Calculated properties

We ran a mean-field microkinetic model on optB88-vdW//rev-vdW-DF2 (worse than guessing on published processes) on Ru growth on Ru(10-11) by thermal ALD, half-cycle A: Ru(chd)(CO)3, half-cycle B: O2 (doses: 10 Pa for 2 s then 100 Pa for 10 s, with 5 s purges, chd: 1,3-cyclohexadiene) (remark: this model missed its lab check; the precursor already loosens a ligand as it lands; the model has no sink for the precursor's carbon, so any that stays limits growth; saturation is unsure, as dense layers rebuild the surface) and found that its lower limit of the ALD temperature window (scanned from 50 to 400 °C) is 50 °C.